Computed values

Within r2SCAN+rVV10, a (001) slab of SbC2N2F5 (Cmcm, No. 63) is found to have an E_surf of 0.14 J m⁻².
The (111) surface of Hf7Zr8WO32 (I-42m) was studied in DFT-r2SCAN, where its E_surf equals 1.31 J m⁻².
A (10-2) slab of SnIrCl5 (P21, No. 4) was studied in DFT-r2SCAN, where its E_surf equals 0.03 J m⁻².
Within DFT-r2SCAN, the (102) surface of Be2SnSiP4 (I-4) is found to have an E_surf of 1.11 J m⁻².
The (100) surface of Ti2TcFe (P4/mmm) was studied in DFT-r2SCAN, where its E_surf equals 2.52 J m⁻².
A (010) slab of P2Te3 (P21/c, No. 14) was studied in r2SCAN+rVV10, where its E_surf equals 0.19 J m⁻².
Within DFT-PBEsol, a (110) slab of YPd6Sn (Fm-3m, No. 225) is found to have an E_surf of 1.66 J m⁻².
Within DFT-r2SCAN, a (10-1) slab of W2Se3S (Cm, No. 8) (remark: may be polar) is found to have an E_surf of 0.71 J m⁻².